amorphous SiO2 with 4.1 OH per nm², reaction O-H* + Ir(MeCp)(chd) → O-Ir(chd)* + MeCpH (Ir(MeCp)(chd) = (1,3-cyclohexadiene)(methylcyclopentadienyl)iridium) at a full inhibitor layer of (dimethylamino)trimethylsilane (bound by SiMe3(NMe2) + H* → SiC3H9* + C2H7N; 2.8 per nm²), 1.45 nm² cell, gas at 10 Pa / transition-state theory on r2SCAN+rVV10 (remark: not checked against measurements; from a constrained structure, not a true saddle; one patch of a glass that a learned potential made; the slab has a lower form; with estimated vibrations) / Arrhenius activation energy of the reaction from the adsorbed state (250 °C) 3.79 eV / log10 of the prefactor of the reaction from the adsorbed state in s⁻¹ (250 °C) 13.5 / log10 of the rate constant of the reaction from the adsorbed state in s⁻¹ (250 °C) -23.0 / log10 of the reaction probability per collision (250 °C) -36.4
clean TiN (100) facet, reaction [C4H9S]* + LaCp3 → C5H5* + [C4H9S]La(C5H5)2 (LaCp3 = tris(cyclopentadienyl)lanthanum) at a full inhibitor layer of butanethiol (bound by BuSH → C4H9S* + ½ H2; 5.6 per nm²), less one molecule per cell,, surface cell area 1.78 nm² / optB88-vdW//r2SCAN+rVV10 (remark: not checked against measurements; in the adsorbed product the ligand only bridges to the surface; other bonds change too; the reference layer relaxed to a lower form) / reaction energy (from the separated reactants to the adsorbed products) 0.64 eV
amorphous HfO$_2$ with 6.7 OH/nm², reaction C6H15Si* + H2O → C6H16OSi + H* at a full inhibitor layer of butyl(dimethylamino)dimethylsilane (bound by SiMe2(nBu)(NMe2) + H* → SiC6H15* + C2H7N; 2.5 per nm²), surface cell area 1.19 nm² / ωB97M-V//r2SCAN+rVV10 (remark: r2SCAN+rVV10 missed its lab check on layers' densities and losses; one patch of a glass that a learned potential made; the saddle may be that of another motion) / activation barrier (from the adsorbed state) 1.20 eV / transition-state energy (relative to the separated reactants) 0.15 eV
clean (110) facet of W, bis(ethylbenzene)molybdenum adsorbed on a full inhibitor layer of aniline (bound by aniline → C6H6N* + ½ H2; 2.7 per nm²), less one molecule per cell,, surface cell area 1.48 nm² / rev-vdW-DF2//r2SCAN+rVV10 (remark: not checked against measurements; a structure isn't fully relaxed; crowded by its periodic images) / molecular adsorption energy (negative if bound) -0.91 eV
clean (0001) facet of Ru, reaction C7H18NSi* + H2 → SiMe3(NEt2) + H* at a full inhibitor layer of (diethylamino)trimethylsilane (bound by SiMe3(NEt2) → SiC7H18N* + ½ H2; 1.9 per nm²), surface cell area 1.57 nm² / RPBE//r2SCAN+rVV10 (remark: r2SCAN+rVV10 missed its lab check on layers' densities and losses) / reaction energy (from the separated reactants to the adsorbed products) -0.60 eV
clean (111) facet of Cu, reaction Ru(EtCp)2 → C14H17Ru* + H* (by C-H scission; Ru(EtCp)2 = bis(ethylcyclopentadienyl)ruthenium) at a full inhibitor layer of butylsilane (bound by SiH3(nBu) → SiC4H11* + ½ H2; 6.1 per nm²), 1.48 nm² slab cell, gas phase at 10 Pa / transition-state theory on r2SCAN+rVV10 (remark: not checked against measurements; a surface atom is drawn up, over an unknown barrier; from a constrained structure, not a true saddle; with estimated vibrations) / Arrhenius activation energy of the reaction from the adsorbed state (250 °C) 5.07 eV / log10 of the prefactor of the reaction from the adsorbed state in s⁻¹ (250 °C) 13.9 / log10 of the rate constant of the reaction from the adsorbed state in s⁻¹ (250 °C) -34.9 / log10 of the reaction probability per collision (250 °C) -49.9
amorphous Al$_2$O$_3$ with 7.2 OH/nm², MoO2Cl2 adsorbed on a full inhibitor layer of octylphosphonic acid (bound by OctPO3H2 → OctPO3H2*; 4.5 per nm²), 1.11 nm² slab cell, gas phase at 10 Pa / transition-state theory on optB88-vdW//r2SCAN+rVV10 (remark: not checked against measurements; one patch of a glass that a learned potential made; the reference layer relaxed to a lower form; the slab has a lower form; with estimated vibrations) / log10 of the equilibrium fractional coverage by the intact molecule, ignoring reactions (400 °C) -9.5